Simulation summary

According to r²SCAN on HSE06 geometries, Li on C's site in C (Fd-3m) (charge -2, spin 1/2, about C3v symmetry, nucleus: C with 4 C at 1.53 to 1.55 Å, 2.4 Å from the atom with the most spin, mean of 3 alike) (remark: in a test radical the isotropic part was over 25% off the all-electron value) has an isotropic HFCC for ¹³C of 29.0 MHz and an anisotropic ¹³C HFC A_aniso (A∥ = A_iso + 2A_aniso) of 4.21 MHz.
At the HSE level, S substituting for C (S_C) in 4H-silicon carbide (4H polytype, charge +1, spin 1/2, on the hexagonal site of C, about Cs symmetry, nucleus: C with 4 Si at 1.88 to 1.89 Å, 3.56 Å from the atom with the most spin, mean of 2 alike) shows an isotropic HFCC for ¹³C of 23.6 MHz, an anisotropic ¹³C HFC A_aniso (A∥ = A_iso + 2A_aniso) of 0.19 MHz, a net unpaired spin inside the atomic Voronoi polyhedron of 0.004 electrons and a site-projected net spin of s character (PAW sphere) of 0.003 electrons.